First-principles data

When LaScO3 [Imma, No. 74] is calculated with r2SCAN meta-GGA, the high-frequency dielectric constant ε∞ is 4.67, the wavenumber of the lowest optical phonon at the Γ point is 79 cm⁻¹, the highest zone-centre phonon wavenumber with the longitudinal-optical (LO) correction is 694 cm⁻¹ and the mean polar phonon frequency is 107 cm⁻¹. When Na2MgF4 [Pbam, No. 55] is calculated with r2SCAN meta-GGA, the high-frequency dielectric constant ε∞ is 1.85, the wavenumber of the lowest optical phonon at the Γ point is 97 cm⁻¹, the highest zone-centre phonon wavenumber with the longitudinal-optical (LO) correction is 577 cm⁻¹, the total bandwidth of hyperbolic dispersion is 319 cm⁻¹ and the lowest polar phonon frequency is 97 cm⁻¹. We ran r2SCAN meta-GGA on Ga3AsO6 [Pm, No. 6] and found that its high-frequency dielectric constant ε∞ is 3.64. We ran r2SCAN meta-GGA on Tl3AsTe3 [P1] and found that its high-frequency dielectric constant ε∞ is 15.70. We ran r2SCAN meta-GGA on Rb2Nb2OSe5 [P2_1, No. 4] and found that its high-frequency dielectric constant ε∞ is 5.73. We ran r2SCAN meta-GGA on AlTaO4 [Cmmm, No. 65] and found that its high-frequency dielectric constant ε∞ is 4.27, its wavenumber of the lowest optical phonon at the Γ point is 101 cm⁻¹, its highest zone-centre phonon wavenumber with the longitudinal-optical (LO) correction is 860 cm⁻¹ and its mean polar phonon frequency is 127 cm⁻¹. We ran r2SCAN meta-GGA on LaBiOS2 [P2_1/m, No. 11] and found that its high-frequency dielectric constant ε∞ is 10.22. When MgHfF6 [R-3] is calculated with r2SCAN meta-GGA, the high-frequency dielectric constant ε∞ is 2.09. When Ta2O5 [I-4, No. 82] is calculated with r2SCAN meta-GGA, the high-frequency dielectric constant ε∞ is 4.62, the minimum optical vibrational frequency is 36 cm⁻¹, the highest zone-centre phonon wavenumber with the longitudinal-optical (LO) correction is 1021 cm⁻¹, the largest principal refractive index is 2.17 and the largest principal component of the Born dynamical charge on tantalum is 9.89 e. As measured, Ta2O5 (phase not stated) has an electronic permittivity of 4.84 (refractive index squared). When RbAgSb2Te4 [R-3m, No. 166] is calculated with r2SCAN meta-GGA, the high-frequency dielectric constant ε∞ is 18.32. When BiGaSe3 [C2/m] is calculated with r2SCAN meta-GGA, the high-frequency dielectric constant ε∞ is 11.22. When BiBO3 [P2_1/c, No. 14] is calculated with HSE06 hybrid DFT, the high-frequency dielectric constant ε∞ is 3.95, the wavenumber of the lowest optical phonon at the Γ point is 50 cm⁻¹ and the highest zone-centre phonon wavenumber with the longitudinal-optical (LO) correction is 1372 cm⁻¹. When CaMg2Sb2 [P-3m1, No. 164] is calculated with r2SCAN meta-GGA, the high-frequency dielectric constant ε∞ is 8.90. We ran r2SCAN meta-GGA on Cs3ScV2O8 [P-3m1, No. 164] and found that its high-frequency dielectric constant ε∞ is 3.48, its minimum optical vibrational frequency is 34 cm⁻¹, its highest zone-centre phonon wavenumber with the longitudinal-optical (LO) correction is 943 cm⁻¹ and its negative-permittivity bandwidth in the 770–1250 cm⁻¹ range is 52 cm⁻¹. We ran r2SCAN meta-GGA on MoSi2O7 [C2] and found that its high-frequency dielectric constant ε∞ is 2.53, its wavenumber of the lowest optical phonon at the Γ point is 52 cm⁻¹ and its highest zone-centre phonon wavenumber with the longitudinal-optical (LO) correction is 1192 cm⁻¹. We ran r2SCAN meta-GGA on LiSrN [P4/nmm, No. 129] and found that its high-frequency dielectric constant ε∞ is 6.32. We ran r2SCAN meta-GGA on Li3NbO4 [Pmn2_1, No. 31] and found that its high-frequency dielectric constant ε∞ is 3.07, its wavenumber of the lowest optical phonon at the Γ point is 116 cm⁻¹, its highest zone-centre phonon wavenumber with the longitudinal-optical (LO) correction is 867 cm⁻¹ and its mean polar phonon frequency is 456 cm⁻¹. When K2Ti2O5 [C2/m, No. 12] is calculated with HSE06 hybrid DFT, the high-frequency dielectric constant ε∞ is 3.13, the wavenumber of the lowest optical phonon at the Γ point is 5 cm⁻¹ and the highest zone-centre phonon wavenumber with the longitudinal-optical (LO) correction is 962 cm⁻¹. When CaZnPCl [P6_3mc, No. 186] is calculated with r2SCAN meta-GGA, the high-frequency dielectric constant ε∞ is 5.81. When TlNbCl6 [C2/c] is calculated with r2SCAN meta-GGA, the high-frequency dielectric constant ε∞ is 4.41. We ran HSE06 hybrid DFT on MgC2O4 [P21/c] and found that its high-frequency dielectric constant ε∞ is 2.57, its wavenumber of the lowest optical phonon at the Γ point is 99 cm⁻¹ and its highest zone-centre phonon wavenumber with the longitudinal-optical (LO) correction is 1834 cm⁻¹. When KNaCl2 [Imma] is calculated with r2SCAN meta-GGA, the high-frequency dielectric constant ε∞ is 2.35. When delafossite LuAgO2 is calculated with r2SCAN meta-GGA, the high-frequency dielectric constant ε∞ is 4.84, the wavenumber of the lowest optical phonon at the Γ point is 76 cm⁻¹ and the highest zone-centre phonon wavenumber with the longitudinal-optical (LO) correction is 639 cm⁻¹. When KNO3 [C2/c] is calculated with r2SCAN meta-GGA, the high-frequency dielectric constant ε∞ is 2.07, the wavenumber of the lowest optical phonon at the Γ point is 41 cm⁻¹ and the highest zone-centre phonon wavenumber with the longitudinal-optical (LO) correction is 1485 cm⁻¹.